Within r2SCAN, RaCe2EuO6 (Pmc21) is found to have a number of 5d electrons per cerium atom in filled states of 1.5, an EF-referenced center of mass of the occupied Ce 5d partial DOS of -4.65 eV, a number of 4f electrons per cerium atom in filled states of 0.9, an EF-referenced center of mass of the occupied Ce 4f partial DOS of -3.12 eV, a number of 5d electrons per europium atom in filled states of 0.9 and an EF-referenced center of mass of the occupied Eu 5d partial DOS of -4.19 eV.
Li4SnSe4 (lithium tin selenide) (Pnma, no. 62) was studied in r2SCAN, where its number of 5s electrons per tin atom in filled states equals 1.2, its tin 5s band centre (filled states only, valence band top at zero) equals -7.50 eV, its number of 5p electrons per tin atom in filled states equals 2.1, its number of 4p electrons per selenium atom in filled states equals 5.0 and its selenium 4p band centre (filled states only, valence band top at zero) equals -1.48 eV.
Ti9Zn2Al intermetallic (P4/mmm, no. 123) was studied in r2SCAN, where its number of 3d electrons per titanium atom in filled states equals 3.0, its EF-referenced center of mass of the occupied Ti 3d partial DOS equals -1.16 eV, its number of 3d electrons per zinc atom in filled states equals 9.9, its EF-referenced center of mass of the occupied Zn 3d partial DOS equals -6.97 eV, its number of 3p electrons per aluminum atom in filled states equals 2.7 and its EF-referenced center of mass of the occupied Al 3p partial DOS equals -2.40 eV.
LaYAg intermetallic (I4mm, no. 107) was studied in r2SCAN, where its number of 4d electrons per silver atom in filled states equals 9.7 and its EF-referenced center of mass of the occupied Ag 4d partial DOS equals -5.11 eV.
Within r²SCAN+U, BiMg2FeO6 (bismuth magnesium iron oxide) (R3, no. 146) is found to have a number of 2p electrons per oxygen atom in filled states of 5.2 and an oxygen 2p band centre (filled states only, valence band top at zero) of -2.24 eV.
Within r²SCAN+rVV10, K2InI3 (potassium indium iodide) (Immm, no. 71) is found to have a number of 3p electrons per potassium atom in filled states of 6.0, a potassium 3p band centre (filled states only, valence band top at zero) of -13.60 eV, a number of 5s electrons per indium atom in filled states of 2.0, an indium 5s band centre (filled states only, valence band top at zero) of -2.82 eV, a number of 5p electrons per indium atom in filled states of 1.0 and a number of 5p electrons per iodine atom in filled states of 5.6.
AuRbI2Br6 (P-1, no. 2) was studied in r²SCAN+rVV10, where its number of 4p electrons per rubidium atom in filled states equals 6.0, its rubidium 4p band centre (filled states only, valence band top at zero) equals -9.63 eV, its number of 5d electrons per gold atom in filled states equals 9.2, its gold 5d band centre (filled states only, valence band top at zero) equals -4.14 eV, its number of 5p electrons per iodine atom in filled states equals 4.9 and its iodine 5p band centre (filled states only, valence band top at zero) equals -1.62 eV.
Within r2SCAN, Ca7Cd3N2 (calcium cadmium nitride) (Cmmm, no. 65) is found to have a number of 4d electrons per cadmium atom in filled states of 10, an EF-referenced center of mass of the occupied Cd 4d partial DOS of -8.79 eV, a number of 2p electrons per nitrogen atom in filled states of 4.9 and an EF-referenced center of mass of the occupied N 2p partial DOS of -2.13 eV.
CuAl7 intermetallic (Fm-3m, no. 225) was studied in r2SCAN, where its number of 3d electrons per copper atom in filled states equals 9.7, its EF-referenced center of mass of the occupied Cu 3d partial DOS equals -3.70 eV, its number of 3p electrons per aluminum atom in filled states equals 2.1 and its EF-referenced center of mass of the occupied Al 3p partial DOS equals -4.51 eV.
SrAu2In3 (C2/m) was studied in r2SCAN, where its number of 5d electrons per gold atom in filled states equals 9.6, its EF-referenced center of mass of the occupied Au 5d partial DOS equals -4.88 eV, its number of 5s electrons per indium atom in filled states equals 1.3, its EF-referenced center of mass of the occupied In 5s partial DOS equals -5.55 eV, its number of 5p electrons per indium atom in filled states equals 2.3 and its EF-referenced center of mass of the occupied In 5p partial DOS equals -3.15 eV.
Within r2SCAN, CaRu4Si2 (calcium ruthenium silicide) (Cmmm, no. 65) is found to have a number of 4d electrons per ruthenium atom in filled states of 7.3, an EF-referenced center of mass of the occupied Ru 4d partial DOS of -3.24 eV, a number of 3p electrons per silicon atom in filled states of 3.0 and an EF-referenced center of mass of the occupied Si 3p partial DOS of -3.60 eV.
SrCr2SnO6 (strontium chromium tin oxide) (R3, no. 146) was studied in r²SCAN+U, where its number of 3d electrons per chromium atom in filled states equals 4.1, its chromium 3d band centre (filled states only, valence band top at zero) equals -2.26 eV, its number of 5s electrons per tin atom in filled states equals 0.7, its tin 5s band centre (filled states only, valence band top at zero) equals -6.90 eV, its number of 5p electrons per tin atom in filled states equals 0.9 and its tin 5p band centre (filled states only, valence band top at zero) equals -4.57 eV.